Simulation summary

a free-standing (010) film of 6 cation layers cut from polar orthorhombic (Pca21) HfO2 (polar axis c, with 2 NH3 taken up on each face per 26 Å² cell) was studied in PBEsol on r2SCAN+rVV10 geometries (remark: not checked against measurements), where its surface energy γ (mean of both faces, relative to the crystal and free NH3 at 0 K) equals 0.53 J/m2, its total energy referenced to the bulk monoclinic (P21/c) crystal and isolated NH$_{3}$ molecules at T = 0 K equals 204.2 meV per cation, its bulk energy difference ΔE, parent phase minus monoclinic (P21/c) phase equals 60.0 meV per cation and its average adsorption energy E$_{ads}$ per NH$_{3}$ molecule, referenced to the clean slab (negative if favourable) equals -1.141 eV.
Within optB88-vdW//rev-vdW-DF2, Al(N(CH3)2)3F adsorbed on Al/Ir-terminated IrAl(110) (remark: the same calculation in rev-vdW-DF2 missed its lab check) is found to have a formation energy w.r.t. Al(s) + CH$_{4}$(g) + NH$_{3}$(g) + HF(g) + H$_{2}$(g) of 0.31 eV.
Within optB88-vdW//rev-vdW-DF2, the reaction cyclo[C(CH2CH3)CH2CH2CH2CH]* → cyclo[C(CH2CH3)CH2CH2CHCH]* + H* on Si-terminated IrSi(011) (axes b < a < c) (remark: the same calculation in rev-vdW-DF2 missed its lab check) is found to have an energy barrier for the surface reaction from the adsorbed initial state of 0.80 eV and a transition-state energy referenced to the vapour-phase reactant of -0.50 eV.
Within unimolecular rate theory on PBE0-D3(BJ), gaseous BH2N(CH3)2 (10 Pa in 100 Pa N$_{2}$) (remark: the same calculation in ωB97M-V missed its lab check on main-group rates; faster routes may be missing) is found to have a log10 of the upper limit to the total single-step unimolecular decomposition rate in s⁻¹ at 100 °C of -29.9, a log10 of the upper limit to the total single-step unimolecular decomposition rate in s⁻¹ at 200 °C of -19.3, a log10 of the upper limit to the total single-step unimolecular decomposition rate in s⁻¹ at 300 °C of -12.5, a log10 of the upper limit to the total single-step unimolecular decomposition rate in s⁻¹ at 400 °C of -7.7 and a minimum possible temperature for the overall single-step unimolecular decomposition rate to reach 0.01 s⁻¹ of 585 °C.
the reaction Ru(CH2CHCH2)2* + H* → Ru(CH2CHCH2)* + CH3CHCH2* on Ru(0001) was studied in r2SCAN+rVV10//rev-vdW-DF2 (remark: this method puts whole depositions too far uphill), where its reaction energy at infinite separation of the adsorbed species equals 0.38 eV.
Within r2SCAN-D4//ωB97X-D3(BJ), the Sn(OAc)⁺ + OAc + 2e⁻ channel in electron ionization of gas-phase Sn(OAc)$_{2}$ (remark: not checked against measurements) is found to have a thermodynamic threshold (T = 0 K) of 10.57 eV.
Within r2SCAN+rVV10, perovskite BaTiO$_{3}$ with 3 Ti replaced by Sn in a supercell of 8 formula units (stress-free monoclinic Cm structure, one SQS configuration) (remark: not checked against measurements) is found to have an effective coordination number of Sn of 6, a greatest distance of any Sn atom from its ideal site of 0.04 Å, a mean Ti–X distance (X = bonded atom) of 1.946 Å, a min. Ti bond length of 1.851 Å, an effective coordination number of Ti of 5.1 and a greatest distance of any Ti atom from its ideal site of 0.19 Å.
Within rev-vdW-DF2//r2SCAN+rVV10, the reaction [C5H13O2Si]* + Ru(chd)(CO)3 → [C5H13O2Si]Ru(chd)(CO)2* + CO (Ru(chd)(CO)3 = tricarbonyl(1,3-cyclohexadiene)ruthenium) at a full inhibitor layer of trimethoxy(propyl)silane (bound by Si(nPr)(OMe)3 + H* → SiC5H13O2* + CH4O; 2.8 per nm²) on amorphous SiO2 with 4.1 OH per nm² (1.45 nm² cell) (remark: not checked against measurements; one patch of a glass that a learned potential made; the slab has a lower form) is found to have a reaction energy from the separated reactants to the adsorbed products of 1.21 eV and a reaction energy including product desorption, relative to the separated reactants of 1.31 eV.
Within r2SCAN ΔSCF on r2SCAN+rVV10 geometries, a Cl atom (in Cl3Si; bonded to Si, and to Ti of the surface; one of 2 alike) of reacted SiCl4 (split into Cl3Si (on Ti) and Cl (on Ti)) on clean TiN(100) surface (at a coverage of 0.86/nm²) (remark: its lab check passed, but had no case like this; other products may be lower) is found to have a binding energy of the Cl 2p3/2 photoemission line (zero at the Fermi level, calibrated using one measured line) of 199.82 eV.
Within B2GP-PLYP-D3(BJ)//ωB97X-D3(BJ), gaseous Ir(O2CH)⁻ (doublet, rearranged, anion of: (formato)iridium) (remark: a ground state's spin is unsure; spin-contaminated) is found to have a quartet-state electronic energy with respect to the doublet state of -0.05 eV.
Mg$_{2}$Ir$_{5}$B$_{2}$As (P4/mbm, tetragonal) (DFT-r2SCAN optimised crystal structure) was studied in PBEsol + Boltzmann transport with a constant mean free path (remark: the same calculation in r2SCAN missed its lab check; may not be converged; so anisotropic that a polycrystal's value can lie far from the mean), where its 295 K ordinary Hall coeff. (low field, B along a, − for electrons, + for holes) equals 1.84 ×10⁻¹⁰ m³/C, its ordinary Hall resistivity per unit field ρ$_{H}$/B at 295 K for weak B along c (negative for electron-like conduction) equals -4.66 ×10⁻¹⁰ m³/C and its ordinary Hall effect (OHE) coefficient averaged over orientations at 295 K (weak field, negative for electrons) equals -0.329 ×10⁻¹⁰ m³/C.
Within ωB97M-V/SMD//B3LYP-D4 with no outer waters, VO$_{2}$(H$_{3}$PO$_{4}$)(H$_{2}$O)$_{3}$⁺ (aq) (distorted octahedral, singlet, ligand bound by 1 phosphoryl O, protonated at phosphoryl O ×3; ligand, in any protonation state: phosphate) is found to have a HOMO energy of -10.944 eV, an energy of the lowest unoccupied molecular orbital (which may be diffuse) of -0.427 eV, a Gibbs energy of solvation in a continuum solvent of -395.8 kJ/mol and a μ (center-of-mass origin) of 16.01 D.